DFT results

SnZnTiTe₄ (R3m); rVV10; average volume per atom: 30.5 A^3/atom
ScAl₂BN₄ (Cm); r2SCAN+rVV10 (remark: doubtful); electron effective mass m*: 1.21 m0
BaSrMgReO₆ (F4̄3m), -0.75% uniaxial strain along [001]; PW91; magnetic moment per atom: 0.10 μ_B/atom
B1 barium selenide, +1.5% biaxial strain in the (001) plane; DFT-PBEsol; lowest optical-branch frequency at the BZ center (negative for an imaginary mode): 94.80 1/cm; direction-averaged optical dielectric constant: 5.493; vs measured: unstrained BaSe (rock-salt, Fm-3m): electronic permittivity = 4.9